formula & symmetry & functional & result \\
\hline
Co4Pd4PtNi4 & I4/m, tetragonal & DFT (PBEsol) & mass density 11.42 g cm⁻³; average nearest-neighbour interatomic distance 2.481 Å; unit cell dimension a 9.329 Å; lattice parameter c 3.646 Å; mean separation ⟨d⟩ between platinum and its 12 closest neighbors 2.664 Å; mean separation ⟨d⟩ between palladium and its 12 closest neighbors 2.610 Å \\
InGaAl8As4Sb6 & Pm, monoclinic & r2SCAN meta-GGA & mass density 4.362 g cm⁻³; average nearest-neighbour interatomic distance 2.551 Å; unit cell dimension a 7.360 Å; cell length b 4.260 Å; lattice parameter c 17.54 Å; conventional unit cell angle β 97.98 ° \\
Sn3S4Te2 & C2/m, monoclinic & rVV10 & mass density 4.928 g cm⁻³; average nearest-neighbour interatomic distance 2.696 Å; unit cell dimension a 14.70 Å; cell length b 3.885 Å; lattice parameter c 8.991 Å; conventional unit cell angle β 104.0 ° \\
MgBeCdSe3 & Cc, monoclinic & HSE06 hybrid DFT & mass density 4.512 g cm⁻³; average nearest-neighbour interatomic distance 2.362 Å; unit cell dimension a 6.980 Å; cell length b 12.29 Å; lattice parameter c 6.899 Å; conventional unit cell angle β 107.9 ° \\
CuCdHgGaSe4 & C2, monoclinic & r2SCAN meta-GGA & mass density 6.234 g cm⁻³; average nearest-neighbour interatomic distance 2.494 Å; mean separation ⟨d⟩ between mercury and its 4 closest neighbors 2.671 Å; mean separation ⟨d⟩ between cadmium and its 4 closest neighbors 2.648 Å \\
Mg2OS & I-42d, tetragonal & r2SCAN meta-GGA & mass density 2.463 g cm⁻³; average nearest-neighbour interatomic distance 2.110 Å; unit cell dimension a 5.193 Å; lattice parameter c 9.666 Å; mean separation ⟨d⟩ between magnesium and its 4 closest neighbors 2.218 Å \\
YCo2Ir3 & Cmmm, orthorhombic & DFT (PBEsol) & mass density 14.28 g cm⁻³; average nearest-neighbour interatomic distance 2.531 Å; unit cell dimension a 4.894 Å; cell length b 9.007 Å; lattice parameter c 4.134 Å; mean separation ⟨d⟩ between cobalt and its 6 closest neighbors 2.458 Å \\
MgAg2SnSe4 & I-42m & HSE06 hybrid DFT & mass density 5.078 g cm⁻³; average nearest-neighbour interatomic distance 2.584 Å; unit cell dimension a 5.943 Å; lattice parameter c 12.49 Å; mean separation ⟨d⟩ between selenium and its 4 closest neighbors 2.619 Å \\
Hf4Zr2FeAs2 & Amm2, orthorhombic & r2SCAN meta-GGA & mass density 10.78 g cm⁻³; average nearest-neighbour interatomic distance 2.719 Å; unit cell dimension a 3.499 Å; cell length b 12.95 Å; lattice parameter c 7.493 Å; mean separation ⟨d⟩ between zirconium and its 2 closest neighbors 2.555 Å \\
Cu2ZnGa2Se4S & Cm, monoclinic & r2SCAN meta-GGA & mass density 5.287 g cm⁻³; average nearest-neighbour interatomic distance 2.359 Å; unit cell dimension a 20.39 Å; cell length b 3.899 Å; lattice parameter c 5.585 Å; conventional unit cell angle β 105.8 ° \\
Sn2TeSe & P4/mmm & r2SCAN meta-GGA & mass density 6.186 g cm⁻³; average nearest-neighbour interatomic distance 3.098 Å; mean separation ⟨d⟩ between tellurium and its 6 closest neighbors 3.100 Å; mean separation ⟨d⟩ between selenium and its 6 closest neighbors 3.100 Å \\
NiPdTl12 & I4/mmm, tetragonal & r2SCAN meta-GGA & mass density 11.36 g cm⁻³; average nearest-neighbour interatomic distance 2.970 Å; mean separation ⟨d⟩ between palladium and its 8 closest neighbors 2.899 Å; mean separation ⟨d⟩ between nickel and its 8 closest neighbors 2.817 Å \\